First-principles data

Calculations on Sc₂TiAs₃ [#139] with SevenNet-0 (machine-learned potential) yield an elastic constant C44 of 24.00 GPa, an isotropic Poisson ratio (VRH) of 0.326, an aggregate compressional wave velocity V_P of 5.162 km s⁻¹, a transverse acoustic velocity v_T in polycrystalline form of 2.626 km s⁻¹ and an elastic Debye temperature θ_D of 326.1 K. Calculations on La₇YHf₆ [#38] with r²SCAN+SOC (remark: doubtful: it includes the strain energy of another functional's geometry) yield an enthalpy of formation of 0.17 eV/atom. With LDA, we obtain for Pd₂InAl [#123] (remark: doubtful) an average Fermi velocity of 7.926 10⁵ m/s. Calculations on Al substituting for Zn in ZnSb2 [P43212] (1 in 8) with vdW-DF2 yield a ΔE_sub of 0.16 eV. With PET-OMAD-S (machine-learned potential), we obtain for the (101̄0) face of Hf₂TlC MAX phase (slab thickness = 5.7 Å) a surface formation energy of 2.07 J m-2. With r²SCAN+rVV10, we obtain for the (100) face of NiAgZn₄ [#12] (slab thickness = 4.3 Å) a surface formation energy of 1.37 J m-2. Calculations on NiAu₂In [#139] with GGA-PBEsol yield a lowest zone-centre optic mode frequency (negative when imaginary) of 69.99 cm⁻¹. With LDA, we obtain for Ta₅GaSi₂ [#140] a N(E) within ~0.4 eV of E_F of 0.299 states/eV per atom. Calculations on niobium substituting for hafnium (NbHf) in a sheet of HfZrS₂Te₂ (sublattice concentration 1/6) with HSE (remark: doubtful: it includes the strain energy of another functional's geometry) yield a ΔE_sub of 2.07 eV. Calculations on the (010) face of Hf₂TiN [#71] (slab thickness = 10.2 Å) with HSE (remark: doubtful: it includes the strain energy of another functional's geometry) yield a surface formation energy of 2.02 J m-2. With GGA-PBEsol, we obtain for the (110) face of CoNi₂Cu [#123] (slab thickness = 5.2 Å) a N(E) within ~0.2 eV of E_F of 1.242 states/eV per atom, a spin polarization ratio near the Fermi energy of -73.04 % and a maximum site-projected spin moment of 1.936 Bohr magnetons. Calculations on the (11-20) surface of Zr2N2Te [P63/mmc] (3.7 Å film) with HSE yield a calculated minimum direct band gap of 1.742 eV. With SCAN, we obtain for La₂Pt₃ZnSn₄ [#115] a N(E) within ~0.4 eV of E_F of 0.375 states/eV per atom. Calculations on the (010) surface of Co2PtNi3 [Amm2] (5.1 Å film) with HSE yield a calculated energy band gap of 0.00 eV. Calculations on Zn₇S₃Te₂Se₂ [#44] with PBEsol0 yield a calculated energy band gap of 2.16 eV. With r²SCAN, we obtain for carbon substituting for nitrogen (CN) (site 3 of 5) in YSc₇N₈ [#123] (6.25% C doping) (remark: doubtful) a M_tot per cell of 0.180 Bohr magnetons and a maximum site-projected spin moment of 0.076 Bohr magnetons.